rhombohedral SrTi2H6 in R-3m by r2SCAN meta-GGA -> magnetization M 0.02 μ_B/atom